Computed values

With HSE06, we obtain for Mg2SiGeO6 (C2/m) an average bond length from Si to its 6 closest atoms of 1.810 Å and an average bond length from Ge to its 6 closest atoms of 1.889 Å.

With r²SCAN+SOC, we obtain for the (010) surface of BaAu2GeTe4 (I222) (7.9 Å thick layer) (remark: doubtful: it includes the strain energy of another functional's geometry) a surface energy σ of 0.16 J m-2.

With r²SCAN, we obtain for Ta3Si5C8 (Pm) a lattice constant a of 5.703 Å, a cell parameter along the b axis of 3.176 Å and a lattice parameter c of 10.46 Å.

With HSE06, we obtain for a neutral F interstitial in Ge7S2Se3Te2 (Cm) (42-atom cell) (remark: doubtful: the cells may differ in a second way, such as a distortion that only some of them made, so their differences needn't come from the stated change) a calculated widest DOS gap near the Fermi level EF of 0.486 eV.

With HSE06, we obtain for the (100) surface of KAg2VO4 (I-42m) (14.5 Å thick layer) a surface energy σ of 0.32 J m-2.

With r²SCAN+rVV10, we obtain for Va_Sn^0 in ZrRuFeSn (F-43m) (cell size N_atoms = 32) (remark: doubtful: the moment doesn't fit the electron count, so bands are partly filled on this k-mesh) a total magnetization of the cell of 15.87 μ_B and a highest spin magnetic moment among all atomic sites of 2.442 μ_B.

Calculations on the (111) surface of vacancy-ordered double perovskite Cs2SnBr6 (Fm-3m) (6.2 Å film) with r²SCAN yield a surface energy σ of 0.08 J m-2.

Calculations on Al_Mn (site 2 of 2) in Rb2Mn3O4 (P-1) (1/12 substitution) with r²SCAN (remark: not the ground state; doubtful) yield a calculated widest DOS gap near the Fermi level EF of 0.252 eV.

Calculations on a slab model of the (001) surface of AuAg4 (slab thickness ca. 10 Å, Miller indices {100} in the underlying cubic lattice, Cu substitution at the outermost Ag positions) with LDA (VWN) yield a calculated band-gap energy of 0.00 eV.

Calculations on a sheet of NbF4 (I4/mmm) (1 layer) with r²SCAN+D3(BJ) yield a mean density of states in a window of roughly ±0.2 eV centred on EF of 0.320 states/eV per atom.

With HSEsol, we obtain for Y_Sc^0 (site 2 of 2) in Y2Sc4InN7 (C2/m) (cell size N_atoms = 42) a calculated widest DOS gap near the Fermi level EF of 1.422 eV and a calculated energy separation between the highest filled and lowest empty states of 1.422 eV.

Calculations on Va_S^0 in AlPS2Se2 (P222) (cell size N_atoms = 24) with r²SCAN+D3(BJ)-ATM yield a calculated widest DOS gap near the Fermi level EF of 1.896 eV and a calculated energy separation between the highest filled and lowest empty states of 1.896 eV.

With HSE06, we obtain for a neutral Y-on-Ga antisite in MgY2Ga2 (P4/mbm) (30-atom cell) a mean density of states in a window of roughly ±0.4 eV centred on EF of 0.493 states/eV per atom.

Calculations on P_C (site 1 of 2) in Ti4C3Sb (P6_3/mmc) (5.56% P doping) with r²SCAN yield a mean density of states in a window of roughly ±0.4 eV centred on EF of 0.427 states/eV per atom.

With SCAN, we obtain for Fe6NiPtN2 (Fm-3m) a mean density of states in a window of roughly ±0.4 eV centred on EF of 0.724 states/eV per atom, a near-EF spin polarization of -75.65 % and a highest spin magnetic moment among all atomic sites of 2.789 μ_B.

With PBEsol, we obtain for In3Al2N4As (Cm) a mean atomic volume of 15.6 Å³/atom.

Calculations on Li2AgPSe4 (I-42m) with r²SCAN yield an E_onset (α = 10 μm⁻¹) of 2.281 eV, a spectral reflectance at 589 nm of 26.25 %, a RI at 589 nm of 3.096, a k at 589 nm of 0.114, a RI at 193 nm of 2.223 and a k at 193 nm of 0.914.

Calculations on Ge_Si in Ba3Ga2Si2 (C2/m) (1/10 substitution) with r²SCAN yield a mean density of states in a window of roughly ±0.4 eV centred on EF of 0.399 states/eV per atom.

With PBEsol, we obtain for Va_O^0 (next to 1 Al and 1 V) in AlVO4 (Pnc2) (cell size N_atoms = 24) (remark: doubtful) a calculated widest DOS gap near the Fermi level EF of 1.371 eV.

With SG4, we obtain for the (100) surface of Pb5SSe2Te2 (Imm2) (8.8 Å thick layer) a calculated band-gap energy of 0.70 eV.

With PET-MAD-S 1.6+D3(BJ) (machine-learned potential), we obtain for a two-dimensional (2D) nanosheet of RhPoBr (C2/m) (1-layer slab) a cleavage energy of 0.41 J m-2.

With AM05, we obtain for the (100) surface of MgHg4SeTe4 (Imm2) (9.1 Å thick layer) an ionization potential of 5.10 eV.

Calculations on Sr2GeO4 (I4/mmm) with DD-r²SCANH yield a calculated band-gap energy of 5.76 eV.

With PBEsol, we obtain for W_Al^0 in W5AlN6 (P3m1) (relative to the pure elements, supercell of 48 atoms) an E_f of 2.50 eV.